Calculated properties

## cubic HHfN (space group F$\bar{4}$3m), calculated at 600 K
r²SCAN results
median heat-carrier MFP: 35 nm
median v$_g$ of heat-carrying phonons: 3.2 km s⁻¹
median phonon lifetime (heat-carrying modes): 9.8 ps

## Mg4GeSi (space group P4/mmm), at 600 K
r²SCAN results
median heat-carrier MFP: 9.5 nm
median v$_g$ of heat-carrying phonons: 3.2 km s⁻¹
median phonon lifetime (heat-carrying modes): 2.9 ps

## monoclinic As$_3$Mg$_2$PSn$_2$ (space group C2), calculated at 300 K
r2SCAN+rVV10 results
median heat-carrier MFP: 200 nm
median v$_g$ of heat-carrying phonons: 2.3 km s⁻¹
median phonon lifetime (heat-carrying modes): 83 ps

## melilite-type Eu$_2$MgO$_7$Si$_2$, calculated at 600 K
r²SCAN results
median heat-carrier MFP: 8.9 nm
median v$_g$ of heat-carrying phonons: 2.6 km s⁻¹
median phonon lifetime (heat-carrying modes): 3.6 ps